1. LiGaSe2 (I-42d): r²SCAN+rVV10 shear modulus 19 GPa, Young's modulus 50 GPa
2. Fe4RhAl2 (R-3m): DFT-r2SCAN net moment 0.00 μB per atom